Simulation summary

PBE predicts that CuZn4 (C2/m) (+1% uniaxial strain along [100]) has a density of states within about 0.2 eV of the Fermi level of 0.180 states/eV per atom and a uniaxial stress, positive in tension of 1.289 GPa.
PET-MAD-S 1.6 (machine-learned potential) gives ScAgC2 (P4/nmm) (remark: without LO-TO splitting) a highest zone-center phonon of 1504 cm⁻¹.